Calculated properties

AlSbO4 (aluminum antimonate) in I41md was studied in r2SCAN, where its size of the Sb NMR quadrupolar coupling CQ equals 77.8 MHz and its frequency of the uppermost Sb NQR line equals 21.1 MHz.

Mg4Co7As6 in Im-3m was studied in r2SCAN, where its size of the As NMR quadrupolar coupling CQ equals 10.5 MHz and its frequency of the uppermost As NQR line equals 5.87 MHz.

Within r2SCAN, Ta4CoB in P4/mcc is found to have a size of the Co NMR quadrupolar coupling CQ of 3.19 MHz, a frequency of the uppermost Co NQR line of 0.683 MHz, a main component Vzz of the EFG tensor at B of 1.20 ×10²¹ V/m², an asymmetry parameter of the electric field gradient at B of 0.00, a size of the B NMR quadrupolar coupling CQ of 1.18 MHz and a frequency of the uppermost B NQR line of 0.590 MHz.

alpha-magnesium chloride was studied in r2SCAN+rVV10, where its size of the Cl NMR quadrupolar coupling CQ equals 4.40 MHz and its frequency of the uppermost Cl NQR line equals 2.20 MHz.

Within r2SCAN, HfZr4Cu in P4/mmm is found to have a size of the Cu NMR quadrupolar coupling CQ of 15.3 MHz and a frequency of the uppermost Cu NQR line of 7.64 MHz.

Mg3Ru2 in P4132 was studied in r2SCAN, where its size of the Ru NMR quadrupolar coupling CQ equals 78.7 MHz and its frequency of the uppermost Ru NQR line equals 23.6 MHz.

Within r2SCAN, AlVMoO7 in Pnma is found to have a size of the V NMR quadrupolar coupling CQ of 4.41 MHz, a frequency of the uppermost V NQR line of 0.874 MHz, a main component Vzz of the EFG tensor at Mo of 4.57 ×10²¹ V/m², an asymmetry parameter of the electric field gradient at Mo of 0.55, a size of the Mo NMR quadrupolar coupling CQ of 2.43 MHz and a frequency of the uppermost Mo NQR line of 0.694 MHz.

Within r2SCAN+rVV10, Y8Ga3Te4S in R-3m is found to have a size of the S NMR quadrupolar coupling CQ of 2.60 MHz and a frequency of the uppermost S NQR line of 1.30 MHz.

Within r2SCAN+rVV10, LiCaUS4 in Imma is found to have a size of the Ca NMR quadrupolar coupling CQ of 1.26 MHz and a frequency of the uppermost Ca NQR line of 0.268 MHz.

Sr2Pd4Ga3Sb in P-4m2 was studied in r2SCAN, where its size of the Sb NMR quadrupolar coupling CQ equals 199 MHz and its frequency of the uppermost Sb NQR line equals 59.6 MHz.

Within r2SCAN, ScTiIr in Pnma is found to have a size of the Ti NMR quadrupolar coupling CQ of 10.6 MHz and a frequency of the uppermost Ti NQR line of 2.19 MHz.

SrMnFeP2 in I-4m2 was studied in r2SCAN, where its size of the Mn NMR quadrupolar coupling CQ equals 28.4 MHz, its frequency of the uppermost Mn NQR line equals 8.51 MHz, its main component Vzz of the EFG tensor at Fe equals 1.50 ×10²¹ V/m², its asymmetry parameter of the electric field gradient at Fe equals 0.00, its main component Vzz of the EFG tensor at P equals 0.85 ×10²¹ V/m² and its asymmetry parameter of the electric field gradient at P equals 0.21.

Within r2SCAN, Na2GeO3 (sodium germanate) in Cmc21 is found to have a size of the Ge NMR quadrupolar coupling CQ of 56.7 MHz and a frequency of the uppermost Ge NQR line of 8.95 MHz.

Within r2SCAN, BaCaBe2(BO3)2F2 in P-3c1 is found to have a size of the O NMR quadrupolar coupling CQ of 3.88 MHz, a frequency of the uppermost O NQR line of 1.06 MHz, a main component Vzz of the EFG tensor at F of 4.66 ×10²¹ V/m² and an asymmetry parameter of the electric field gradient at F of 0.00.

Li2CaAl2Ge2 in R-3m was studied in r2SCAN, where its size of the Ca NMR quadrupolar coupling CQ equals 0.413 MHz, its frequency of the uppermost Ca NQR line equals 0.089 MHz, its main component Vzz of the EFG tensor at Al equals -0.13 ×10²¹ V/m², its asymmetry parameter of the electric field gradient at Al equals 0.00, its size of the Al NMR quadrupolar coupling CQ equals 0.471 MHz and its frequency of the uppermost Al NQR line equals 0.141 MHz.

KRuCl4 in P-1 was studied in r2SCAN+rVV10, where its size of the Ru NMR quadrupolar coupling CQ equals 199 MHz and its frequency of the uppermost Ru NQR line equals 59.6 MHz.

Ba2PtSbN in P4/mmm was studied in r2SCAN+rVV10, where its size of the Sb NMR quadrupolar coupling CQ equals 473 MHz, its frequency of the uppermost Sb NQR line equals 142 MHz, its main component Vzz of the EFG tensor at N equals -2.56 ×10²¹ V/m², its asymmetry parameter of the electric field gradient at N equals 0.00, its size of the N NMR quadrupolar coupling CQ equals 1.27 MHz and its frequency of the uppermost N NQR line equals 0.951 MHz.

MgCrVO4 in Imma was studied in r2SCAN+U, where its size of the Cr NMR quadrupolar coupling CQ equals 4.13 MHz, its frequency of the uppermost Cr NQR line equals 2.21 MHz, its main component Vzz of the EFG tensor at V equals 7.14 ×10²¹ V/m², its asymmetry parameter of the electric field gradient at V equals 0.99, its size of the V NMR quadrupolar coupling CQ equals 8.98 MHz and its frequency of the uppermost V NQR line equals 1.72 MHz.

Within r2SCAN, YScCu2Ge2 in P-3m1 is found to have a size of the Ge NMR quadrupolar coupling CQ of 12.1 MHz and a frequency of the uppermost Ge NQR line of 2.02 MHz.

BaIn2Te2S2 in Cccm was studied in r2SCAN+rVV10, where its size of the S NMR quadrupolar coupling CQ equals 15.9 MHz and its frequency of the uppermost S NQR line equals 8.28 MHz.

Within r2SCAN+rVV10, C9H11ClFNPd in P-1 is found to have a size of the Cl NMR quadrupolar coupling CQ of 20.2 MHz, a frequency of the uppermost Cl NQR line of 11.5 MHz, a main component Vzz of the EFG tensor at F of 27.2 ×10²¹ V/m² and an asymmetry parameter of the electric field gradient at F of 0.16.

Na2ScInSe4 in P2/m was studied in r2SCAN, where its size of the In NMR quadrupolar coupling CQ equals 53.7 MHz and its frequency of the uppermost In NQR line equals 8.92 MHz.

Within r2SCAN, La3CuO in Pnma is found to have a size of the O NMR quadrupolar coupling CQ of 0.612 MHz and a frequency of the uppermost O NQR line of 0.181 MHz.

MgCuGa in Pnma was studied in r2SCAN, where its size of the Cu NMR quadrupolar coupling CQ equals 15.8 MHz, its frequency of the uppermost Cu NQR line equals 8.28 MHz, its main component Vzz of the EFG tensor at Ga equals -4.15 ×10²¹ V/m², its asymmetry parameter of the electric field gradient at Ga equals 0.25, its size of the Ga NMR quadrupolar coupling CQ equals 17.2 MHz and its frequency of the uppermost Ga NQR line equals 8.67 MHz.

Within r2SCAN, SrLa2Sn2 in P4/mbm is found to have a size of the La NMR quadrupolar coupling CQ of 37.6 MHz, a frequency of the uppermost La NQR line of 7.96 MHz, a main component Vzz of the EFG tensor at Sn of 17.6 ×10²¹ V/m² and an asymmetry parameter of the electric field gradient at Sn of 0.03.

Within r2SCAN+rVV10, La6SbAs2Se3 in C2/m is found to have a size of the As NMR quadrupolar coupling CQ of 8.55 MHz and a frequency of the uppermost As NQR line of 4.28 MHz.

Within r2SCAN+rVV10, NaAc2InTe4 in P2/m is found to have a size of the In NMR quadrupolar coupling CQ of 1.85 MHz and a frequency of the uppermost In NQR line of 0.306 MHz.

Within r2SCAN+rVV10, CoPdTe4 in C2/m is found to have a size of the Pd NMR quadrupolar coupling CQ of 35.8 MHz and a frequency of the uppermost Pd NQR line of 10.3 MHz.

Within r2SCAN, NbMnNi14 in P4/mmm is found to have a size of the Mn NMR quadrupolar coupling CQ of 5.76 MHz and a frequency of the uppermost Mn NQR line of 1.73 MHz.

Within r2SCAN, Rh3GaAl2 in P4/mmm is found to have a size of the Al NMR quadrupolar coupling CQ of 0.543 MHz and a frequency of the uppermost Al NQR line of 0.163 MHz.

Within r2SCAN+rVV10, Ca4BiSbN in I4mm is found to have a size of the N NMR quadrupolar coupling CQ of 0.649 MHz and a frequency of the uppermost N NQR line of 0.486 MHz.

K2GaPuBr6 in P21/c was studied in r2SCAN+U, where its size of the Ga NMR quadrupolar coupling CQ equals 1.70 MHz and its frequency of the uppermost Ga NQR line equals 0.941 MHz.